Calculated properties

Pb4GeTe5 (I4/mmm, No. 139) by optB88-vdW (remark: doubtful) → reciprocal of the direction-averaged inverse hole effective mass 0.100 m_0
CsKNa2C4 (Pmm2) by PBEsol (remark: doubtful) → reciprocal of the direction-averaged inverse hole effective mass 1.622 m_0
GaAl4P5 (R3m) by PBEsol → reciprocal of the direction-averaged inverse hole effective mass 0.316 m_0, G_Hill 46.97 GPa, Hill-averaged Young's modulus 119.3 GPa, elastic constant C11 158.2 GPa, elastic constant C12 55.48 GPa
strontium yttrium silver selenide (SrYAgSe3) (C2/m, No. 12) by WC → reciprocal of the direction-averaged inverse hole effective mass 0.340 m_0